Computed values

Formula & Symmetry & Case & Functional & Remark & Result \\
\hline
initially bare Cu(111) after adding 9.1 Cl per nm² & - & one impact of a neutral 15 eV Ar atom, incident along the normal, aimed at a point 0.1 Å from the highest atom, which is Cl, on a line that passes 0.11 Å from Cl 1.6 Å above the top and 1.10 Å from Cu 0.4 Å below the top, slab at 0 K, at the moment of the greatest force on the projectile & PBEsol on r2SCAN geometries & not checked against measurements; one trajectory, not a mean & P.E. w.r.t. the resting slab and a non-interacting projectile 7.34 eV \\
monocation [Cd(C2H8N2)(OH)(H2O)2]⁺ in water solution & - & distorted trigonal bipyramidal, singlet, ligand bound by 2 amine N; ligand, in any protonation state: ethylenediamine & B3LYP-D4/C-PCM with no outer waters & - & maximum harmonic vibrational wavenumber 3839 cm^-1 \\
Zn-doped anatase TiO2 with 1 Zn on the Ti sublattice and 2 H at interstitial sites per 16 f.u. & - & lowest-energy config. found, stress σ = 0, s.g. P1, ideal anatase axes a ≤ b & r2SCAN+rVV10 & not checked against measurements & length of lattice vector a 3.773 Å; length of lattice vector b 3.778 Å; c lattice parameter 9.599 Å; V_f.u. 34.21 Å³; largest deviation of α, β or γ from 90° 0.2 ° \\
W-site Ni paired with a neighbouring Se vacancy in free-standing ML 2H-WSe2 & - & - & HSE06 & such sites, shapes and spins missed their lab check & overall spin moment when the charge is +1 1 μ_B; shortest Ni–Se bond length, charge state +1 2.33 Å; Bader net charge on nickel in charge state +1 0.31 e; overall spin moment when the charge is 0 0.0 μ_B; shortest Ni–Se bond length, charge state 0 2.31 Å; Bader net charge on nickel in charge state 0 0.32 e \\
interstitial H near the interface of SiO2 on Ge(001) & - & 2.4 Å into the amorphous SiO2 from interface 2, bonded to 1 O at charge +1, bonded to 1 H at charge -1 & HSE06 & one site in one model; one charge is only metastable; the defect moves or rebonds away from this site; this method missed its lab check & vertical (Franck–Condon) transition level from charge state 0 to -1, above E_V of Ge 0.26 eV; energy gained by relaxing the defect in charge state -1 from the geometry of charge state 0 0.40 eV; ΔQ (0/-1) 4.7 amu^½ Å \\
amorphous In-Ga-O with In:Ga = 1:5 & - & O atom (bonded to 1 In and 2 Ga; 3.96 Å from the defect) at an O vacancy holding one H (charge -1; as H on metal; the missing O was bonded to 3 Ga; nearest metals Ga at 1.8 Å, Ga at 1.8 Å, Ga at 2.6 Å, Ga at 3.4 Å and Ga at 3.5 Å) & LAK on r2SCAN geometries & such values missed their lab check; a learned potential made the glass; metals trap two of the electrons, and in HSE06 such forms are almost never as stable as charge +1; includes a lasting rearrangement of the glass & nuclear quadrupole coupling constant C_Q of ¹⁷O 4.78 MHz \\
amorphous In-Zn-O with In:Zn = 5:1 & - & Zn atom (neighbours O at 2.01, 2.04, 2.07, 2.15 and 2.27 Å; nearest metal Zn at 2.68 Å), no defects, quench #3 & r2SCAN & not checked against measurements; a learned potential made the glass & Zn 1s BE shift (initial state only) vs. mean Zn BE of the defect-free film 0.10 eV \\
amorphous In-Ga-O with In:Ga = 2:1 & - & In atom (bonded to 6 O; 3.78 Å from the defect) at interstitial H (charge -1; as a hydroxyl; nearest metals Ga at 2.5 Å, In at 2.6 Å, In at 2.7 Å, Ga at 2.8 Å and In at 3.5 Å) & r2SCAN & not checked against measurements; a learned potential made the glass; it may ionize in a larger cell; metals trap two of the electrons, and in HSE06 such forms are almost never as stable as charge +1; without the cell's charged background, about 0.2 eV higher per unit of positive charge; with the core hole its sign may differ & In 1s BE shift (initial state only) vs. mean In BE of the defect-free film -0.37 eV; initial-state In 1s core-level shift (CLS) from the same atom's binding energy in the pristine structure -0.16 eV \\
hydroxylated α-Al2O3(0001) surface with 15.3 bridging OH groups per nm² & - & band of the O-H stretch of weakly hydrogen-bonded OH bonded to two Al (the higher in wavenumber of 2 such; one mode per cell) at the reacting site before the step O-SiMe3* + Al2Me6 → O-Al2Me5* + SiMe4 (earlier: SiMe3(NMe2) binds at O-H and loses NMe2 as HNMe2), simulation cell of 1.4 nm² & r2SCAN+rVV10 & such values missed their lab check in r2SCAN+rVV10; rough for a hydrogen-bonded group & anharmonic frequency (Morse estimate) 3699 cm^-1 \\
amorphous SiO2 with 4.1 OH/nm² & - & band of the Si-O stretch of O bonded to Hf and Si (mixed with the Hf-O stretch of O bonded to Hf and Si; one mode per cell) at the reacting site before the step O-H* + O-HfI3* → (O)2HfI2* + HI (earlier: HfI4 binds at O-H and loses I as HI), simulation cell of 1.5 nm² & rev-vdW-DF2 & not checked against measurements; one small patch, and a learned potential made the glass & IR intensity per cell with the field normal to the surface 280 km/mol \\
Bi atom dissolved interstitially in amorphous Ru50Ta50 & - & largest-void insertion with ionic relaxation, mean of the per-site values & r2SCAN & a learned potential made the glass & net Bader charge on Bi at the saddle point of the lowest-barrier jump -0.31 e; Bader volume of Bi at the saddle point of the lowest-barrier hop 21.5 Å³; Bi magnetic moment at the saddle point of the easiest hop 0 μ_B; d_NN(Bi) at the saddle point of the lowest-barrier hop 2.62 Å \\
adsorbate-free Si(001)-(2×1) strained biaxially by +3.0% in the surface plane & - & reaction Pb (adatom) + Si (top layer) → Pb (top layer) + Si (adatom) (incorporation of an adatom), surface supercell of 2.51 nm² & RPBE//r2SCAN+rVV10 & not checked against measurements & energy of incorporation, negative when favorable 0.41 eV \\
molybdenum monocarbide & P-6m2, #187 & Li diffusion by exchange with a vacancy, substitutional on the Mo site, paired with a Mo vacancy, chemical potentials limited by the elemental phases or spontaneous vacancy formation, competing compounds neglected & PBEsol on r2SCAN geometries & the same calculation in r2SCAN missed its lab check; diffusion in real samples may be far faster & activation energy of diffusion with equilibrium vacancies, Mo-rich 8.52 eV; activation energy of diffusion with equilibrium vacancies, C-rich 8.07 eV \\
substitutional Mn on Si sites at the Σ11 (113)[1-10] symmetric tilt grain boundary of fluorite-type NiSi2 & - & solute at its minimum-energy site, area per solute 0.72 nm² & r2SCAN & - & shortest Mn–Si interatomic distance involving the solute 2.38 Å; shortest Mn–Ni interatomic distance involving the solute 2.52 Å; Bader charge of solute Mn 0.76 e; magnetic moment of the Mn solute (Hirshfeld) 3.53 μ_B; Voronoi polyhedral volume of the Mn solute atom 15.1 Å³ \\
aqueous [InBr2(H2O)4]⁺ & - & octahedral, singlet & B3LYP-D4/C-PCM with no outer waters & - & O–H bond length of the H with the most positive partial charge 0.974 Å; zero-point energy 261.7 kJ/mol; coordination number of In 6 \\
monoclinic gallia & - & Li–Li complex (Li_Ga–Li_Ga), charge -1, spin 1/2, on the Ga site with 4 O at a mean 1.84 Å and the Ga site with 4 O at a mean 1.84 Å, about C2 symmetry, nucleus: O with 2 Ga at 1.84 to 1.94 Å and 1 Li at 1.91 Å, with the most spin, mean of 2 alike & HSE06 & - & ¹⁷O principal hyperfine coupling constant (smallest in magnitude) -10.4 MHz; principal component of A(¹⁷O) with the second-largest magnitude -11.7 MHz; largest-magnitude principal value of the ¹⁷O hyperfine tensor -250 MHz; core-polarisation term of the isotropic ¹⁷O HFCC 67.9 MHz \\
vacancy on the Ga site near the interface of SiO2 on both polar surfaces of Al0.25Ga0.75N & - & 3.9 Å into the Al0.25Ga0.75N from interface 2 (N-face (000-1) Al0.25Ga0.75N against SiO2), site bonded to 4 N & HSE06 & one site in one model; the defect moves or rebonds away from this site; this method missed its lab check & a_iso (14N, atom with the most spin, q = +4) 28.0 MHz \\
amorphous In-Ga-Zn-O (In:Ga:Zn = 2:1:2) & - & Zn atom (bonded to 3 O; to 4 O without the defect; 1.77 Å from the defect) at an O vacancy with one H 3.5 Å away (charge -1; as H on metal; the missing O was bonded to 2 In and 1 Zn; the metals nearest to the vacant site are In at 1.6 Å, Zn at 1.7 Å, Zn at 1.8 Å, In at 3.6 Å and Zn at 4.0 Å) & r2SCAN & not checked against measurements; a learned potential made the glass; metals trap two of the electrons, and in HSE06 such forms are almost never as stable as charge +1; without the cell's charged background, about 0.2 eV higher per unit of positive charge; with the core hole its sign may differ & Zn 1s BE shift (initial state only) vs. mean Zn BE of the defect-free film 1.21 eV; initial-state Zn 1s core-level shift (CLS) from the same atom's binding energy in the pristine structure 1.05 eV \\
reaction of H3O⁺(aq) with the SiO2 model cluster SiF3-OSiH3 that hydrolyzes the Si–O bond & - & 6 additional explicit water molecules, 1 M etchant, associative mechanism & ωB97M-V/SMD//B3LYP-D4 & this method missed its lab check; probably too high, as the hydronium must stay beside the bond & free energy of the product complex with respect to the isolated reactants at 25 °C 33.3 kJ/mol \\
W on Ta(110)-supported pseudomorphic bilayer Mo (one adatom) & - & - & r2SCAN+rVV10 & this method missed its lab check on metal adatoms; the added element's arrangement is assumed & E_b of the adatom relative to the free atom (negative = bound) -6.344 eV \\
surface reaction Zr(C2H5)Cl3* + H* → ZrCl3* + C2H6* on D0₂₃-structured ZrAl3(110) terminated by Al & - & - & harmonic transition-state theory on rev-vdW-DF2 & this method missed its lab check on barriers; the saddle is only one stage's, and another may be higher; DFT didn't follow the whole path & log10 of the forward rate constant in s⁻¹ at 200 °C, per site at unit coverages 4.8; log10 of the forward rate constant in s⁻¹ at 300 °C, per site at unit coverages 6.4; log10 of the forward rate constant in s⁻¹ at 400 °C, per site at unit coverages 7.5; log₁₀(k_−1/s⁻¹), reverse step, per site with θ = 1 for each reacting adsorbate, T = 300 °C 6.8 \\
CoSi2 & Fm-3m & randomly placed Pd atoms on Co sites, 2.9 per 100 lattice sites, or 9% of the Co sites & PBEsol & - & calculated density 5.18 g/cc; relative volume difference from the pristine crystal with the same number of sites (uncertain by 0.5 percentage points or more) 1.8 % \\
reaction Ir(EtCp)(CO)2* → Ir(EtCp)(CO)* + CO* on Ir(111) precovered with 5.6 CO per nm² & - & A = 1.61 nm² & rev-vdW-DF2 & this method missed its lab check on clean surfaces' barriers & activation energy from the adsorbed reactant 0.04 eV \\
a free-standing (111) film of 6 cation layers cut from polar orthorhombic (Pca21) HfO2 & - & polar axis c, with 1 × (OH⁻ added on the positive face and H⁺ added on the negative face), doped with 1 Si for Hf per 45 Å² cell, dopants in the outermost cation layer at the polarization's positive face & r2SCAN+rVV10 & not checked against measurements & mean change on doping in the bond vectors of cation layer 1, counted from the polarization's positive face 0.72 Å; mean change on doping in the bond vectors of cation layer 2, counted from the polarization's positive face 0.19 Å; mean change on doping in the bond vectors of cation layer 3, counted from the polarization's positive face 0.05 Å; mean change on doping in the bond vectors of cation layer 4, counted from the polarization's positive face 0.02 Å; mean change on doping in the bond vectors of cation layer 5, counted from the polarization's positive face 0.00 Å; mean change on doping in the bond vectors of cation layer 6, counted from the polarization's positive face 0.00 Å \\
ZrCl4 on F/H-terminated AlN(10-10) (one F atop every surface Al, one H atop every surface N) & - & molecularly adsorbed at 1.08 per nm² & rev-vdW-DF2//r2SCAN+rVV10 & not checked against measurements & adsorption energy, negative when adsorption is favourable -1.10 eV \\
thermal ALD of Mo2N on Mo/N-terminated β-Mo2N(001) from Mo(N(CH3)2)4, then N2H4 & - & doses: 10 Pa for 2 s then 100 Pa for 10 s, with 5 s purges & a mean-field microkinetic model on optB88-vdW//rev-vdW-DF2 (worse than guessing on published processes) & this model missed its lab check; the model lacks some of a nitride's states, so a lack of growth may be false; the model has no sink for the precursor's carbon, so any that stays limits growth; saturation is unsure, as dense layers rebuild the surface; self-limited growth, off the film's composition & net Mo loading per cycle at T = 400 °C 1.6 atoms/nm²; net N loading per cycle at T = 400 °C 1.6 atoms/nm² \\
protonolysis channel of the gas-phase Al(CH3)2Cl + CH3CH(CH3)OH reaction leading to Al(CH3CH(CH3)O)(CH3)Cl + CH4 & - & - & transition-state theory with Eckart tunneling on ωB97M-V//ωB97X-D3(BJ) & this method missed its lab check on rates; overstated, as the saddle lies below the reactants & log10 of the ratio of reaction rate to collision rate at 100 °C in the high-pressure limit -3.1; log10 of the ratio of reaction rate to collision rate at 200 °C in the high-pressure limit -3.8; log10 of the ratio of reaction rate to collision rate at 300 °C in the high-pressure limit -4.2; log10 of the ratio of reaction rate to collision rate at 400 °C in the high-pressure limit -4.5 \\
Si0.5Ge0.5(100)-(2×1) with the dangling bond of every dimer atom saturated by one Cl & - & surface Si atom (bonded to Cl, 2 Si and Ge; 3.4 Å below the adsorbate-free surface's top heavy atom) beside intact adsorbed RuO4, adsorbate coverage of 0.82 per nm² & r2SCAN on r2SCAN+rVV10 geometries & one random arrangement of the alloy; at best metastable, as a reacted form is lower; a bond of the surface opens & ground-state Bader charge of Si 0.53 e; net Bader charge of the core-ionized silicon atom, core-hole charge included -0.39 e \\
lone Re ad-atom on Rh(111) & - & - & transition-state theory on r2SCAN+rVV10 with PBEsol's prefactor & this method missed its lab check on barriers; the slab's magnetism may be an artefact & surface-diffusion hop rate per path, lowest-barrier direction, 25 °C 39000 s⁻¹; surface-diffusion hop rate per path, lowest-barrier direction, 100 °C 1.5e+06 s⁻¹; surface-diffusion hop rate per path, lowest-barrier direction, 250 °C 9.7e+07 s⁻¹; surface-diffusion hop rate per path, lowest-barrier direction, 400 °C 9.8e+08 s⁻¹ \\
zirconium disilicide & Cmcm, #63 & B at a vacancy trap on the Si sublattice, lowest-energy Si site, B coordinated by 2 Si & PBEsol on rescaled r2SCAN geometries & not checked against measurements & binding energy of interstitial boron to the vacancy excluding ZPE (positive for attraction) 3.07 eV; energy released when the vacancy captures an interstitial B atom (positive if exothermic, with r²SCAN zero-point correction) 3.08 eV \\
h-boron nitride & P63/mmc, #194 & Si-on-B substitution (Si_B), at the measured lattice, charge 0, spin 1/2, about C3v symmetry, nucleus: B with 3 N at 1.44 to 1.45 Å, 4.4 Å from the atom with the most spin, mean of 3 alike & DD-PBE0 on HSE06 geometries & - & ¹¹B isotropic HFCC 0.15 MHz; dipolar hyperfine coupling T of ¹¹B (A∥ = a_iso + 2T) 0.22 MHz; boron-11 quadrupole coupling constant (QCC) 3.73 MHz; net unpaired spin inside the atomic Voronoi polyhedron 0.001 electrons \\
cleavage of the Si-O bond in the HSQ model cluster SiH2(OSiH3)-OSiH3 by aqueous F⁻ & - & 3 additional explicit water molecules, 1 M etchant, associative mechanism & PBE0-D3(BJ)/SMD//B3LYP-D4 & this method missed its lab check; rough, as its top isn't a saddle & ΔG‡ at 25 °C (maximum rise in G from the reactants or any prior minimum) 67.0 kJ/mol; log10 of the Eyring rate constant per bond (s⁻¹) at 25 °C and 1 M etchant 1.0 \\